According to PBEsol, trigonal silicon carbide (SiC) (P3m1) (uniaxial ε_[112̄0] = +3%, ε⊥ = 0) has an energy relative to the unstrained cell of 13.78 meV/atom and a uniaxial stress, positive in tension of 13.85 GPa.
At the vdW-DF3-opt2 level, orthorhombic Cl2 Li1 O4 Sb3 (Amm2) (+1% isotropic strain within the (100) plane) shows an energy relative to the unstrained cell of 1.263 meV/atom and a mean in-plane stress, positive in tension of 1.330 GPa.
According to PET-OMat-S (machine-learned potential), orthorhombic As1 Sc4 Se3 (Cmmm) ((001) plane strained biaxially by +3%, remaining dimensions unchanged) has an energy relative to the unstrained cell of 18.76 meV/atom and a mean in-plane stress, positive in tension of 4.529 GPa.
According to rSCAN, orthorhombic Al1 As1 Ga1 Sb1 (Pmm2) ((001) plane strained biaxially by -2.4%, remaining dimensions unchanged) has an energy relative to the unstrained cell of 14.29 meV/atom and a mean in-plane stress, positive in tension of -3.765 GPa.
According to PBEsol, tetragonal B2 Ga1 In1 N4 (I4̄2m) (-1.6% [001] uniaxial strain) has an energy relative to the unstrained cell of 2.558 meV/atom and a uniaxial stress, positive in tension of -5.304 GPa.
At the EAM (force field) level, orthorhombic Ag1 Al2 Co4 Cu1 (Cmmm) (+4.5% isotropic strain within the (001) plane) shows an energy relative to the unstrained cell of 32.25 meV/atom and a mean in-plane stress, positive in tension of 8.551 GPa.
According to PBEsol, MgCd2Hg2Te5 (R3m) (-1% biaxial strain in the (0001) plane) has an energy relative to the unstrained cell of 1.556 meV/atom and a mean in-plane stress, positive in tension of -0.735 GPa.
According to r²SCAN, ZnO (R3m) (+4.5% uniaxial strain along [0001], other dimensions held) has an energy relative to the unstrained cell of 16.79 meV/atom and a uniaxial stress, positive in tension of 10.06 GPa.
According to PBEsol, coesite (SiO2) (C2/c) (-1.2% biaxial strain in the (100) plane) has an energy relative to the unstrained cell of 2.103 meV/atom and a mean in-plane stress, positive in tension of -2.382 GPa.
At the Stillinger-Weber (force field) level, trigonal Hg4 Se5 Te1 Zn2 (P3m1) (+1% isotropic strain within the (101̄0) plane) shows an energy relative to the unstrained cell of 1.393 meV/atom and a mean in-plane stress, positive in tension of 0.820 GPa.
At the PET-OMAD-S+D3(BJ) (machine-learned potential) level, tetragonal Al3 As1 P2 (I4̄m2) (+1% isotropic strain within the (001) plane) shows an energy relative to the unstrained cell of 1.384 meV/atom and a mean in-plane stress, positive in tension of 1.058 GPa.
At the MACE-MPA-0 (machine-learned potential) level, trigonal Al1 Ga1 P2 (P3m1) (uniaxial ε_[112̄0] = +3%, ε⊥ = 0) shows an energy relative to the unstrained cell of 8.288 meV/atom and a uniaxial stress, positive in tension of 4.139 GPa.
At the PET-MAD-S 1.6 (machine-learned potential) level, FeSi-type RuSi (P213) (-3% biaxial strain in the (111) plane) shows an energy relative to the unstrained cell of 24.92 meV/atom and a mean in-plane stress, positive in tension of -10.46 GPa.
According to PET-OMat-S (machine-learned potential), Mg2C (Fm-3m) (+0.75% biaxial strain in the (110) plane) has an energy relative to the unstrained cell of 0.752 meV/atom and a mean in-plane stress, positive in tension of 1.195 GPa.
According to SevenNet-0 (machine-learned potential), rhombohedral Hg5 Se4 Te1 (R3m) (+1.2% [0001] uniaxial strain) has an energy relative to the unstrained cell of 0.508 meV/atom and a uniaxial stress, positive in tension of 0.424 GPa.
At the PBEsol level, CaCu2SiS4 (I-42m) (-0.8% uniaxial strain along [100]) shows an energy relative to the unstrained cell of 0.162 meV/atom and a uniaxial stress, positive in tension of -0.334 GPa.